Simulation summary

aluminum nitride, Na replacing Al, charge 0, spin 1, about Cs symmetry, nucleus: Al with 4 N at 1.87 to 1.89 Å, 1.89 Å from the atom with the most spin, mean of 2 alike; r2SCAN on HSE06 geometries; ²⁷Al C$_{Q}$: 3.78 MHz; integrated spin magnetization in the atom's Voronoi volume: -0.004 electrons
corundum (aluminum oxide), Hf–C defect pair (Hf$_{Al}$–C$_{O}$), charge 0, spin 1/2, about C1 symmetry, nucleus: Al with 5 O at 1.83 to 2.09 Å and 1 C at 1.94 Å, 1.94 Å from the atom with the most spin; r2SCAN on HSE06 geometries; ²⁷Al C$_{Q}$: -12.0 MHz; integrated spin magnetization in the atom's Voronoi volume: 0.007 electrons